Calculated properties

With DFT-r2SCAN, we obtain for Hf at the symmetric [1-210] tilt grain boundary with (10-11) boundary plane in hcp Ru (Ru-site substitution, d = 1.9 Å from the GB plane, GB area per solute 0.66 nm²) (remark: this method missed its lab check) a segregation energy from a substitutional site in bulk Ru (negative if bound) of -0.06 eV.